formula; symmetry; system; theory; remark; result; experiment
ferroelectric LiNbO3; R3c, no. 161; Si-for-O substitution; DD-RSH-CAM; -; "transition level above valence band (+4/+3) 4.96 eV; transition level below conduction band (+4/+3) 1.33 eV; transition level above valence band (+3/+1) 5.06 eV; transition level below conduction band (+3/+1) 1.23 eV; transition level above valence band (+1/-1) 5.47 eV; transition level below conduction band (+1/-1) 0.82 eV"; -
an adatom of K on free-standing monolayer 1T-PtS2; -; -; rev-vdW-DF2; such values missed their lab check; "transition level above valence band (+1/0) 1.37 eV; transition level below conduction band (+1/0) 0.39 eV; transition level relative to the vacuum level (+1/0) -5.19 eV; transition level above valence band (0/-1) 2.20 eV; transition level below conduction band (0/-1) -0.44 eV; transition level relative to the vacuum level (0/-1) -4.36 eV"; -
CaF2; Fm-3m; Cl on F's site; r²SCAN with HSE06 band edges; "an unsure finite-size correction; the carriers may be the host's own; a charge may not be stable; the host's gap may be too narrow"; "transition level above valence band (+4/+2) 0.42 eV; transition level below conduction band (+4/+2) 9.03 eV"; -
C on Se's site in free-standing monolayer InSe; -; -; r²SCAN+rVV10+SOC; "a lower state was found; such values missed their lab check"; "transition level above valence band (+2/+1) -0.35 eV; transition level below conduction band (+2/+1) 2.40 eV; transition level relative to the vacuum level (+2/+1) -6.59 eV"; -
B-Ta2O5; C2/c, no. 15; Sc-for-Ta substitution; r²SCAN with HSE06 band edges; "less sure for a partly filled d or f shell; a charge may not be stable; the host's gap is unsure"; "transition level above valence band (0/-1) 0.93 eV; transition level below conduction band (0/-1) 3.82 eV; transition level above valence band (-1/-2) 1.15 eV; transition level below conduction band (-1/-2) 3.60 eV"; -
HfO2; Pca21; F on O's site next to N on O's site, in its lowest form at each charge; r2SCAN; "its two charges lie on unlike sites or axes; not checked against measurements"; "transition level above valence band (+1/0) 1.04 eV; pressure coefficient of the transition level's height above the valence band (+1/0) -1 meV/GPa; pressure coefficient of the transition level's depth below the conduction band (+1/0) 12 meV/GPa"; -
isolated lithium adatom on an unsupported 2H-MoTe2 monolayer; -; -; dielectric-dependent range-separated hybrid r²SCAN; such values missed their lab check; "transition level above valence band (+1/0) 1.22 eV; transition level below conduction band (+1/0) 0.68 eV; transition level relative to the vacuum level (+1/0) -4.18 eV"; -
W adatom on freestanding 1L-WSe2 (2H, biaxial strain ε = +2%); -; -; HSE06; "the same atoms are lower as another defect; such values missed their lab check"; "transition level above valence band (-1/-2) 2.04 eV; transition level below conduction band (-1/-2) -0.25 eV; transition level relative to the vacuum level (-1/-2) -3.52 eV"; -
Ti on Mo's site in free-standing monolayer 2H-MoS2; -; -; r²SCAN+rVV10; such values missed their lab check; "transition level above valence band (+1/0) -0.20 eV; transition level below conduction band (+1/0) 1.96 eV; transition level relative to the vacuum level (+1/0) -6.36 eV; transition level above valence band (0/-1) 0.71 eV; transition level below conduction band (0/-1) 1.06 eV; transition level relative to the vacuum level (0/-1) -5.45 eV"; -
ZrO2; Pca21, no. 29; N at an interstitial site; G0W0@r²SCAN + r²SCAN relaxation energies; "a lower state may be missing; the host's gap may be too narrow; not converged with the cell's size; not checked against measurements"; "transition level above valence band (+3/+1) 1.48 eV; transition level above valence band (+1/0) 2.41 eV; transition level above valence band (0/-1) 2.80 eV"; -
In3AlAs4; P-43m; Sn on Al's site, an ordered alloy; DD-RSH-CAM + a hydrogenic model with r²SCAN's band mass; "spin-orbit coupling matters here, and is left out; this method missed its lab check"; "transition level above valence band (+1/0) 1.15 eV; transition level below conduction band (+1/0) 0.00 eV"; -
Te_Se in free-standing monolayer 1T-SnSe2; -; -; HSE06; "the defect holds the carrier little better than the perfect sheet does; one charge is never the lowest in HSE06 (negative U); such values missed their lab check"; "transition level above valence band (+1/0) -0.05 eV; transition level below conduction band (+1/0) 1.57 eV; transition level relative to the vacuum level (+1/0) -6.63 eV"; -
α-Al2O3; R-3c; Se on O's site, net spin 1 μB at charge +3 and 0 μB at charge +2, in a metastable form at charge +3 and +2; HSE06; one charge is never the lowest (negative U); "transition level above valence band (+3/+2) 2.55 eV; transition level below conduction band (+3/+2) 5.56 eV"; -
AlAs; -; Sn-for-As substitution; r²SCAN with HSE06 band edges; this method missed its lab check; "transition level above valence band (+1/0) 0.35 eV; transition level below conduction band (+1/0) 1.73 eV; transition level above valence band (0/-1) 0.91 eV; transition level below conduction band (0/-1) 1.18 eV"; -
O-site N dopant in amorphous InGaZnO (In/Ga/Zn = 4/2/3); -; original O-site coordination: 1 Zn + 3 In at 1.94, 2.12, 2.24 and 2.28 Å, respectively; HSE06; "a learned potential made the glass; not checked against measurements, and a related check on crystals missed; one site in one model"; transition level above valence band (+1/-1) 1.29 eV; -
a-SiO2 (low density) containing one interstitial Mg atom; -; averaged over the lowest-energy site in each cell; DD-PBE0 on r²SCAN geometries; "not checked against measurements; the glass is a bond-switching model"; transition level above valence band (+2/0) 6.48 eV; -
isolated gold adatom on an unsupported 2H-WS2 monolayer; -; -; r²SCAN+rVV10; such values missed their lab check; "transition level above valence band (+1/0) 0.27 eV; transition level below conduction band (+1/0) 1.70 eV; transition level relative to the vacuum level (+1/0) -5.68 eV; transition level above valence band (0/-1) 1.93 eV; transition level below conduction band (0/-1) 0.04 eV; transition level relative to the vacuum level (0/-1) -4.02 eV"; -
Se replacing one Ge atom in isolated 1L puckered GeSe; -; -; r²SCAN+rVV10; "an unsure charge correction; such values missed their lab check"; "transition level above valence band (-1/-2) 1.15 eV; transition level below conduction band (-1/-2) 0.46 eV; transition level relative to the vacuum level (-1/-2) -3.84 eV"; -
3C-SiC; F-43m; K on Si's site; HSE06; -; "transition level above valence band (+1/0) 1.38 eV; transition level below conduction band (+1/0) 0.85 eV; transition level above valence band (0/-1) 1.83 eV; transition level below conduction band (0/-1) 0.40 eV"; -
zinc-blende AlP; F-43m; interstitial As; HSE06; "a lower state may be missing; a charge may not be stable; this method missed its lab check"; "transition level above valence band (+1/0) 1.33 eV; transition level below conduction band (+1/0) 0.95 eV; transition level above valence band (0/-1) 1.41 eV; transition level below conduction band (0/-1) 0.87 eV"; -
antimonselite (Sb2Se3); -; Er-for-Sb substitution, Wyckoff position 4c, coordinated by 6 Se at an average distance of 2.95 Å; HSE06; "the carriers may be the host's own; a charge may not be stable; 4f levels left out"; "transition level above valence band (0/-2) 1.36 eV; transition level below conduction band (0/-2) 0.11 eV"; -
isolated sulfur adatom on an unsupported 2H-MoSe2 monolayer; -; -; rev-vdW-DF2; such values missed their lab check; "transition level above valence band (0/-1) 1.79 eV; transition level below conduction band (0/-1) -0.29 eV; transition level relative to the vacuum level (0/-1) -3.75 eV"; -
free-standing BiOCl monolayer with C at the O site; -; -; rev-vdW-DF2; "one charge is never the lowest in HSE06 (negative U); such values missed their lab check"; "transition level above valence band (0/-1) 1.49 eV; transition level below conduction band (0/-1) 1.26 eV; transition level relative to the vacuum level (0/-1) -6.17 eV; transition level above valence band (-1/-2) 1.36 eV; transition level below conduction band (-1/-2) 1.40 eV; transition level relative to the vacuum level (-1/-2) -6.30 eV"; -
trigonal YOF; -; Cu at an interstitial site; DD-RSH-CAM; "a lower state may be missing; less sure for a partly filled d or f shell; the carriers may be the host's own; a charge may not be stable; the host's gap may be too wide; this method missed its lab check"; "transition level above valence band (+3/+2) 1.07 eV; transition level below conduction band (+3/+2) 7.45 eV"; -
C-type Y2O3; -; Ta at an interstitial site; r²SCAN with HSE06 band edges; "a lower state may be missing; spin-orbit coupling matters here, and is left out; less sure for a partly filled d or f shell; an unsure finite-size correction; a charge may not be stable; the host's gap may be too narrow"; "transition level above valence band (+4/+3) 3.08 eV; transition level below conduction band (+4/+3) 2.58 eV; transition level above valence band (+3/+2) 3.15 eV; transition level below conduction band (+3/+2) 2.50 eV"; -
β-Ga2O3; -; As-for-O substitution, 3-coordinate O site, mean O–Ga bond length 1.91 Å, spin-only moments 0 μB (charge +1) and 1 μB (charge 0), charge +1 in a higher-lying local minimum; DD-r²SCAN; one charge is never the lowest (negative U); "transition level above valence band (+1/0) 3.46 eV; transition level below conduction band (+1/0) 2.08 eV"; -
cubic diamond (C); -; substitutional Re impurity, most favourable atomic arrangement for each defect charge; HSE06; -; "transition level above valence band (+1/0) 1.53 eV; pressure coefficient of the transition level's height above the valence band (+1/0) 0 meV/GPa; pressure coefficient of the transition level's depth below the conduction band (+1/0) 5 meV/GPa"; -
InP; -; K-for-In substitution; DD-RSH-CAM; "a charge may not be stable; not converged with the cell's size"; "transition level above valence band (0/-1) 0.80 eV; transition level below conduction band (0/-1) 0.65 eV; transition level above valence band (-1/-2) 1.00 eV; transition level below conduction band (-1/-2) 0.45 eV"; -
rutile TiO2; P42/mnm; Si on Ti's site; DD-RSH-CAM; a charge may not be stable; "transition level above valence band (+2/+1) 0.98 eV; transition level below conduction band (+2/+1) 3.09 eV; transition level above valence band (+1/0) 1.08 eV; transition level below conduction band (+1/0) 3.00 eV"; -
InAs; -; Re-for-In substitution; r²SCAN+rVV10 with HSE06 band edges; "spin-orbit coupling matters here, and is left out; less sure for a partly filled d or f shell; a charge may not be stable; this method missed its lab check"; "transition level above valence band (+2/+1) 0.13 eV; transition level below conduction band (+2/+1) 0.29 eV"; -
Si; -; defect pair of a substitutional N impurity and a substitutional Sn impurity, most favourable atomic arrangement for each defect charge; HSE06; -; "transition level above valence band (+1/0) 0.69 eV; pressure coefficient of the transition level's height above the valence band (+1/0) 10 meV/GPa; pressure coefficient of the transition level's depth below the conduction band (+1/0) -28 meV/GPa"; -
Ge; -; substitutional Cu impurity, most favourable atomic arrangement for each defect charge; DD-r²SCAN; the spin is unsure; "transition level above valence band (-1/-2) 0.35 eV; pressure coefficient of the transition level's height above the valence band (-1/-2) 15 meV/GPa; pressure coefficient of the transition level's depth below the conduction band (-1/-2) 34 meV/GPa"; Ge (Fd-3m): defect level above the valence band = 0.33 eV (for Cu, acceptor, second of three levels)